Computed values

an O vacancy with added H near the interface of amorphous HfO2 on amorphous In3GaZn2O8, 1.2 Å into the amorphous In3GaZn2O8 from interface 1
functional: r2SCAN
remark: one site in one model; the defect moves or rebonds away from this site; a lower structure may be missing; the passivant doesn't stay bonded at the defect; not checked against measurements
E_b(H) at constant q = +2 (vs. free H atom, E_b > 0 means bound): 2.03 eV
detachment energy of hydrogen as a free atom when the Fermi level lies at midgap of amorphous In3GaZn2O8: 2.06 eV
H binding energy with E_F at the conduction band edge of a-In3GaZn2O8 (free-atom reference, positive = bound): 2.65 eV

gaseous HfCp2H⁻, triplet, anion of: bis(cyclopentadienyl)hydridohafnium
functional: ωB97M-V//ωB97X-D3(BJ)
remark: a ground state's spin is unsure; more diffuse functions might bind the anion more
singlet–triplet splitting ΔE_ST (singlet minus triplet, no ZPE): 0.01 eV

AlMe3 adsorbed on α-cristobalite SiO2(101) with 4.9 NH2 per nm², coverage 0.61 per nm², intact
functional: r2SCAN+rVV10
remark: not checked against measurements; the surface is metastable, as it has a lower form
adsorption energy relative to half a TMA dimer in the gas phase: -0.97 eV

surface reaction Al(CH3)F* → Al(CH3)* + F* on the Al-terminated γ-TiAl(110) surface
functional: RPBE//rev-vdW-DF2
activation energy from the adsorbed reactant: 0.34 eV